Calculated properties

Within HSE06 hybrid DFT, La$_2$TiO$_5$ (Pnma) is found to have a formation energy from the elements of -3.5 eV atom⁻¹.
A neutral N vacancy defect ($\mathrm{v_{N}}$) in NdTa$_2$N$_4$ (Pnma) (N-rich growth conditions) was studied in r2SCAN meta-GGA, where its defect formation energy equals 3.3 eV.
Within r2SCAN meta-GGA, CePdSb (P6$_3$/mmc) is found to have a density ρ of 8.20 g/cm³, a decomposition energy (negative if stable) of -84 meV atom⁻¹ and an E$_{coh}$ of 4.73 eV atom⁻¹.
The (117) surface of VFe4 (Fmmm) was studied in r2SCAN meta-GGA, where its electron work function equals 4.5 eV.
The (001) surface of Nb4MoC4 (I4/m) was studied in the study of adsorption in HSE06 (starting from r²SCAN's structures), where its HSE06 ΔE$_{ads}$(H) equals -0.70 eV, its HSE06 ΔE$_{ads}$(N) equals -1.65 eV and its hydrogen adsorption energy minus nitrogen adsorption energy with the HSE06 hybrid functional equals 0.947 eV.
YAg$_8$Ga$_7$O$_{16}$ (P1) was studied in r²SCANh, where its volume per atom equals 14 Å3/atom.
wurtzite-stannite Cu2ZnGeS4 (Pmn21) was studied in r2SCAN meta-GGA, where its clamped-ion permittivity ε$_∞$ computed with the r2SCAN functional equals 7.44. Measurements on Cu2ZnGeS4 (phase not stated) find an electronic permittivity of 6.3 (Sellmeier extrapolation to infinite wavelength, spectroscopic ellipsometry).
Zr$_3$Ti$_2$Ga$_3$ (P6$_3$/mcm) was studied in r2SCAN meta-GGA (remark: the magnetic order is undecided), where its net spin moment equals 0.2 μB per atom.
1:2 ordered perovskite barium magnesium tantalate was studied in an optimally tuned hybrid with spin-orbit coupling, where its theoretical energy band gap equals 5.5 eV.
Within r2SCAN meta-GGA, the F interstitial ($\mathrm{F_{i}}$) in TiGeSi (C2/c) is found to have an interstitial fluorine binding energy of 0.80 eV, a lattice volume expansion due to a single fluorine interstitial of 14.3 Å3 and a F-induced change in net cell magnetic moment (one atom added) of 0.00 μB.
Within r2SCAN meta-GGA, Nd3Ni6Ga2 (Im-3m) (remark: 4f moments left out) is found to have a net spin moment of 0.0 μB per atom.
Within r2SCAN meta-GGA, Mn3Cu (C2/m) is found to have a density ρ of 6.88 g/cm³, a decomposition energy (negative if stable) of 55 meV atom⁻¹, an E$_{coh}$ of 3.43 eV atom⁻¹ and a Fermi-level density of states of 0.33 per eV per atom.
the BaAg$_5$(10$\bar{1}$0) surface (P6/mmm) was studied in r2SCAN meta-GGA, where its surface energy σ equals 0.7 J/m².
ordered Mg$_{0.4}$Cd$_{0.6}$Se (I$\bar{4}$m2) was studied in r²SCAN+rVV10, where its volume per atom equals 27 Å3/atom.
Within RPBE, the CeSn$_3$(111) surface (Pm$\bar{3}$m) is found to have a RPBE-calculated oxygen adsorption energy ΔE_O* of -0.43 eV.
Within HSE06 hybrid DFT, LuYO$_3$ (Pnma) is found to have a theoretical E$_g$^dir of 6.17 eV.
Within r²SCAN+rVV10, the (151) surface of TbSnGe (Cmcm) is found to have a surface energy σ of 1.1 J/m².
CdGaON (Pna2$_1$) was studied in the study of doping limits (r²SCAN+rVV10, against HSE06's band edges), where its p-type Fermi level limit above E$_v$ equals 1.90 eV and its depth of the n-type pinning level below the bottom of the conduction band equals -1.07 eV.
Within r2SCAN meta-GGA, the FeSbTe(100) surface (P2$_1$/c) is found to have an electron work function of 4.7 eV.
Within r2SCAN meta-GGA, CaIn$_2$O$_4$ (calcium indate) (Fd$\bar{3}$m) is found to have a volume per atom of 14 Å3/atom.
Within r²SCAN+rVV10, spinel Cu$_2$GeO$_4$ (I4$_1$/amd) is found to have a shear modulus of 59 GPa and a Young's modulus E of 153 GPa.
InSe$_3$ (P1) was studied in r2SCAN meta-GGA, where its formation energy from the elements equals -0.4 eV atom⁻¹.
the RhPt$_2$(110) surface (Immm) was studied in r2SCAN meta-GGA, where its surface energy σ equals 1.9 J/m².
the TiW$_2$Re(010) surface (Immm) was studied in r2SCAN meta-GGA, where its surface energy σ equals 3.3 J/m².